Computed values

Ge-site As (next to 3 In) in Ba3Ge4In2 (space group C2/m) (1 in every 12 substituted) was studied in SevenNet-l3i5 (machine-learned potential), where its substitution energy E_sub equals -0.7 eV.

Within DFT-PBEsol, Ca-site Bi in CaCrF6 (space group R-3) (1 in every 4 substituted) is found to have a substitution energy E_sub of 4.1 eV.